1. a C vacancy near the interface of SiO2 on 4H-SiC(11-20), 3.8 Å into the 4H-SiC from interface 1, at a site bonded to 4 Si: TASK (remark: one site in one model; a metastable level in HSE06; the same calculation in HSE06 missed its lab check) ε(0/-1) − E$_{VBM}$, 4H-SiC 2.60 eV, ε(-1/-2) − E$_{VBM}$, 4H-SiC 2.42 eV